DFT results

tetragonal barium dioxide in I4/mmm; r2SCAN for the defects, against the other code's G0W0 band edges; Fermi-level limit for hole doping measured upward from the one-shot GW valence band top: 0.85 eV